Calculated properties

[r2SCAN] InAlP2 in P-4m2, Zn-for-In substitution: Bader charge of the Zn atom (defect charge 0) = 0.67 e, Bader charge of the Zn atom (defect charge -1) = 0.68 e
[r2SCAN+rVV10] 2H-molybdenum ditelluride, Zn-for-Mo substitution (remark: this charge state isn't settled): Bader charge of the Zn atom (defect charge +1) = 0.43 e, Bader charge of the Zn atom (defect charge 0) = 0.40 e, Bader charge of the Zn atom (defect charge -1) = 0.46 e, Bader charge of the Zn atom (defect charge -3) = 0.59 e